Calculated properties

DFT (r2SCAN) predicts that AsRuSb (#19) has a volume of 19.1 Å³ per atom.
DFT (r2SCAN) predicts that a GeMg₃S₄Sc₂(010) slab (#8) has a surface energy of 0.53 J/m².
the study of doping limits (r²SCAN, against HSE06's band edges) gives spinel O₄Sc₂Zn a n-type doping limit below the conduction-band bottom of 1.11 eV and a p-type doping limit above the valence-band top of 1.86 eV.
DFT (r2SCAN) gives O₃SbTl (#227) a magnetic moment of 0.00 μB per atom.
DFT (r2SCAN) gives a F₂O₄Zn₅(100) slab (#58) a surface energy of 0.85 J/m².
DFT (r2SCAN) predicts that the (113) surface of Ta2Ni3Pd3 (P4mm) (no spin) has a surface energy of 2.31 J/m².
DFT (r2SCAN) gives AlO₂₀Ti₅WZr₃ (#2) a volume of 10.5 Å³ per atom.
r²SCAN+rVV10 gives Cd₃Mg₂O₁₂P₂Si (#142) a bulk modulus of 150 GPa.
DFT (r2SCAN) predicts that NiCu6Zn8 (Pm-3m) has a bulk modulus of 126 GPa.
DFT (r2SCAN) predicts that Al₂O₆SrTh (#125) has a volume of 10.8 Å³ per atom.
r²SCAN+U+rVV10 predicts that cesium ditungstate (#2) has a volume of 16.9 Å³ per atom.
DFT (r2SCAN) gives IrBi2 (P31m) a shear modulus of 24 GPa and a Young's modulus of 61 GPa.
r²SCAN+U predicts that SrLa15Ni8O32 (P1) (remark: the magnetic order is undecided) has a largest atomic moment of 1.61 μB, a magnetisation of 0.05 T and a lead of parallel spins over the best other order of -32 meV per magnetic atom.
DFT (r2SCAN) predicts that a La₂O₆RuV(112) slab (#14) has a surface energy of 1.35 J/m².
r²SCAN+rVV10 gives AgCu3In4Te8 (P1) a bulk modulus of 50 GPa.
DFT (r2SCAN) predicts that CsLi2I3 (Cmcm) has a volume of 37.0 Å³ per atom.